Simulation summary

Formula; System; Functional; Remark; High-frequency dielectric constant along a; ε_∞ (E ∥ b); High-frequency relative permittivity parallel to the c axis
(Be, F) co-doped rutile TiO2 with 1 Be replacing Ti and 2 F replacing O in 8 formula units; lowest arrangement found, stress-free, space group Cm, the ideal rutile cell's axes a ≤ b; DFT-LDA; the same calculation in PBEsol on the r2SCAN+rVV10 structure missed its lab check; 6.09; 6.00; 7.30
anatase polymorph of TiO2 with 1 O-site vacancy and substitution of 1 Ti by Zn per 16 formula units; lowest arrangement found, stress-free, space group Pm, the ideal anatase cell's axes a ≤ b; GGA-PBEsol; the same calculation in PBEsol on the r2SCAN+rVV10 structure missed its lab check; 6.56; 6.10; 5.96
rutile TiO2; (001) film at +3% biaxial strain, space group I-4, the ideal rutile cell's axes a ≤ b; DFT-LDA; the same calculation in PBEsol on the r2SCAN+rVV10 structure missed its lab check; 6.75; 6.75; 8.67
perovskite modification of BaTiO3; (001) film at -3% biaxial strain, space group P4mm, pseudocubic axes a ≤ b; GGA-PBEsol; the same calculation in PBEsol on the r2SCAN+rVV10 structure missed its lab check; 6.23; 6.23; 5.28
SrTiO3/CaHfO3 superlattice (perovskite structure, (110) orientation); 1 and 1 cation planes in turn, stress-free, space group Ccc2, pseudocubic axes a ≤ b; GGA-PBEsol; the same calculation in PBEsol on the r2SCAN+rVV10 structure missed its lab check; 4.99; 4.99; 4.73
perovskite (BaTiO3)_8 containing 7 substitutional Zr at Ti positions; one quasi-random cell, stress-free, space group P1, pseudocubic axes a ≤ b ≤ c; PBEsol on r2SCAN+rVV10 geometries; "this method missed its lab check; its symmetry isn't settled"; 5.09; 5.09; 5.09
Sr2ZrO4 in the Ruddlesden-Popper structure; (001) film at +2% biaxial strain, space group P42/ncm, the ideal Ruddlesden-Popper cell's axes a ≤ b; GGA-PBEsol; the same calculation in PBEsol on the r2SCAN+rVV10 structure missed its lab check; 4.20; 4.20; 4.13
rutile TiO2 with 2 Ga for Ti and 1 O vacancy in 8 formula units; lowest arrangement found, (101) film clamped to the lattice of SnO2, space group P1, the ideal rutile cell's axes; PBEsol on r2SCAN+rVV10 geometries; "this method missed its lab check; for one orientation of the dopants"; 5.55; 5.74; 6.71
Sc-doped rutile TiO2 with 2 Sc replacing Ti and 1 O vacancy per 8 formula units; lowest arrangement found, (101) film clamped to the lattice of IrO2, space group P1, the ideal rutile cell's axes; DFT-LDA; the same calculation in PBEsol on the r2SCAN+rVV10 structure missed its lab check; 6.05; 5.84; 6.56
SrTiO3-based perovskite alloy with 1 La on the Sr sublattice and 1 Al on the Ti sublattice per 4 formula units; lowest arrangement found, stress-free, space group P2, pseudocubic axes a ≤ b ≤ c; DFT-LDA; the same calculation in PBEsol on the r2SCAN+rVV10 structure missed its lab check; 5.64; 5.77; 5.73
rock-salt MgO with 8 Ca for Mg in 16 formula units; one quasi-random cell, stress-free, space group P1, pseudocubic axes a ≤ b ≤ c; GGA-PBEsol; the same calculation in PBEsol on the r2SCAN+rVV10 structure missed its lab check; 3.65; 3.66; 3.66
Ruddlesden-Popper Sr3Ti2O7 with 1 Al_Ti + 1 Nb_Ti in a supercell of 2 formula units; lowest arrangement found, stress-free, space group Amm2, the ideal Ruddlesden-Popper cell's axes a ≤ b; GGA-PBEsol; the same calculation in PBEsol on the r2SCAN+rVV10 structure missed its lab check; 5.00; 5.00; 4.77